First-principles data

PBE run on GeNi2O4 [I-42m] finished: mean atomic volume = 13.2 Å3/atom
PBEsol run on MgZnO2 (magnesium zinc oxide) [R3m], biaxially strained by +2.4% in the (0001) plane finished: lowest zone-center optical phonon frequency (negative if imaginary) = 123.3 1/cm, average high-frequency dielectric constant = 3.999, n∞ (orientational average) = 2.000, birefringence (ne − no) = -0.058
PBEsol run on YLuTa2O8 (yttrium lutetium tantalum oxide) [C2], uniaxially strained by +2% along [010] finished: mean atomic volume = 12.1 Å3/atom
PBE run on intermetallic HfAg3 [Pm-3m] finished: single-crystal elastic constant C44 = 39.19 GPa, VRH Poisson's ratio = 0.395, polycrystalline longitudinal sound velocity = 3.511 km/s, shear sound speed (polycrystalline) = 1.466 km/s, θD^el = 184.8 K
LDA (VWN) run on NbN [P63mc] finished: electronic density of states near the Fermi level (within about 0.2 eV) = 0.297 states/eV per atom, mean magnitude of the group velocity on the Fermi surface = 3.136 10⁵ m/s
PBEsol run on Zn2PBr [P-6m2] finished: electronic density of states near the Fermi level (within about 0.2 eV) = 0.147 states/eV per atom, single-crystal elastic constant C11 = 67.19 GPa, single-crystal elastic constant C12 = 78.02 GPa, single-crystal elastic constant C13 = 33.24 GPa, single-crystal elastic constant C33 = 113.9 GPa, single-crystal elastic constant C44 = 22.63 GPa
PET-MAD-S 1.6 (machine-learned potential) run on PbGe3Si2N8 [Pm] finished: mean atomic volume = 12.5 Å3/atom
PET-OMat-S (machine-learned potential) run on In2Al2GaP5 (indium aluminum gallium phosphide) [C2] finished: ΔHf = -0.43 eV per atom